| formula | system | theory | remark | most stable charge state from VBM to CBM of ML WSe2 [e] |
|---|---|---|---|---|
| an O dangling bond (backed by one Al) near the interface of amorphous Al2O3 on monolayer WSe2 | 1.2 Å into the amorphous Al2O3 from interface 2 | HSE06+D3(BJ) | one site in one model; shallow levels aren't counted; the defect moves or rebonds away from this site | -1 |
| O dangling bond (backed by one Hf) with F in place of the O near the interface of amorphous HfO2 on monolayer WSe2 | 1.3 Å into the a-HfO2 from interface 1 | HSE06+D3(BJ) | one site in one model; shallow levels aren't counted | 0.00 |